Calculated properties

[r2SCAN] Zr8C4N3 in C2/m, #12: formation energy = -1.38 eV per atom
[vdW-DF3-opt2] HfTe3 in P21/m: formation energy = -0.62 eV per atom
[r2SCAN] Y2Ni2In in Cmmm, #65: formation energy = -0.54 eV per atom
[r2SCAN] GaSnSbO6 in P42nm, #102: formation energy = -1.83 eV per atom
[r2SCAN+rVV10] Ag2HgSiTe2Se2 in C2: formation energy = -0.19 eV per atom
[r2SCAN] Mn6Co5Ge in Cmmm: formation energy = -0.19 eV per atom
[r2SCAN] kyawthuite (BiSbO4) in C2/c, no spin: formation energy = -1.52 eV per atom
[HSE06] LuTa3O9 in P21/m: formation energy = -3.12 eV per atom
[r2SCAN] Cu15Al4Sn in P4/mmm, #123: formation energy = -0.13 eV per atom
[HSEsol] CaMg3Cd12Te16 in I-43m, #217: formation energy = -0.69 eV per atom
[r2SCAN+U] LiMnVO4 in Cmcm, #63: formation energy = -2.38 eV per atom
[r2SCAN+rVV10] Sr3MgTe4 in P4/mmm, #123: formation energy = -1.71 eV per atom
[r2SCAN+rVV10] Na3Fe4CrO9 in C2/c: formation energy = -1.90 eV per atom
[HSE06] In3SiCN3 in Pm: formation energy = -0.02 eV per atom
[r2SCAN] V8N in P42/mnm, #136: formation energy = -0.39 eV per atom
[r2SCAN+rVV10] La2Mo2O9 in P1: formation energy = -2.91 eV per atom
[HSE06] La8Ga7VO24 in P-1, #2: formation energy = -2.85 eV per atom
[r2SCAN] Sr23CuZr3NbO32 in Amm2, no spin: formation energy = -3.05 eV per atom
[r2SCAN] InAl2N3 in Cmc21, #36: formation energy = -1.12 eV per atom
[r2SCAN+rVV10] NdDyTe2 in R-3m: formation energy = -1.62 eV per atom
[r2SCAN] ZnAlSbTe in R3m, #160: formation energy = -0.41 eV per atom
[r2SCAN] ZrPtZn in Cmcm, #63: formation energy = -0.91 eV per atom
[r2SCAN+rVV10] tetragonal TlSe in I4/mcm: formation energy = -0.37 eV per atom [measured: formation enthalpy = -14.57 kcal/mol (298 K)]
[r2SCAN] DyTl3 in Pm-3m: formation energy = -0.30 eV per atom [measured: formation enthalpy = -32.6 kcal/mol (AuCu3 type, 298 K, DTA)]